Simulation summary

According to TASK, an N vacancy decorated with 2 H atoms in the interfacial region of Al₂O₃ on GaN(0001) (1.5 Å inside GaN from interface 1, Al₂O₃/GaN on the (0001) Ga face) (remark: one site in one model; a metastable level in HSE06; the passivant doesn't stay bonded at the defect; the defect moves or rebonds away from this site; includes a wider rearrangement of the stack; its depth differs with its charge; the same calculation in HSE06 missed its lab check) has a (+3/+2) charge transition level above the VBM of GaN of 2.13 eV.